RPBE on r²SCAN geometries gives cobalt replacing rhodium at the intrinsic stacking fault on the (111) plane in rhodium in Fm-3m (remark: not checked against measurements) a segregation energy at the site closest to the fault plane (negative = bound) of -0.098 eV.